Within PET-OMAD-S (machine-learned potential), Ag4Mg2Sr (space group I4/mmm, No. 139) is found to have a shear modulus (VRH average) of 24.70 GPa, an E_Hill of 64.49 GPa, a C11 of 97.86 GPa, a C12 of 47.08 GPa, a C13 of 27.55 GPa and a C33 of 99.06 GPa.
Ga6P2AsSb3 (space group P3m1, No. 156) was studied in r2SCAN, where its atomic volume equals 24.9 Å3/atom.
Within r²SCAN+SOC, SnZr2Mg (space group I4/mmm, No. 139) is found to have an atomic volume of 21.7 Å3/atom.
Within HSE06, Cu2MgGeTe4 (space group I-42m, No. 121) (pressure: 6 GPa) is found to have an atomic volume of 25.9 Å3/atom.
Au2VNb (space group P4/mmm, No. 123) (biaxial ε_∥ = +1.5%, (110) plane) was studied in r2SCAN, where its ε_⊥ (normal to the (110) plane) equals -1.741 %.
Within LDA, ScCu4In (space group F-43m) (remark: doubtful: it includes the strain energy of another functional's geometry) is found to have a formation enthalpy of -0.29 eV/atom.
TiRu2In (space group Fm-3m) was studied in rev-vdW-DF2, where its near-Fermi-level density of states (DOS, window half-width ≈ 0.2 eV) equals 1.054 states/eV per atom and its average electron speed at the Fermi level equals 2.729 10⁵ m/s.
Within LDA, ZrPbP2O8 (space group P-3m1, No. 164) (remark: without LO-TO splitting) is found to have a maximum zone-center phonon frequency (no LO-TO splitting) of 1191 cm-1.
Within PBEsol, BiScSe3 (space group P21/m, No. 11) is found to have an electron effective mass of 0.54 m0.
Within r2SCAN, beta-cristobalite SiO2 (space group I-42d, No. 122) ([110]–[001] shear strain: +3.6%) (remark: doubtful: two programs disagree under PBEsol) is found to have a lattice thermal conductivity κ_L along c at 300 K of 10.43 W/mK. As measured, unstrained SiO2 (quartz, P3121) has a thermal conductivity of 13 W/(m K) (single crystal, along c, approximate value).
Al8As5Sb3 (space group R3m) was studied in optB88-vdW, where its electron effective mass equals 0.12 m0.
Within r2SCAN, ordered Cd0.5Zn0.5S (space group P-4m2, No. 115) (pressure: 0.5 GPa) is found to have a computed bandgap energy of 1.95 eV.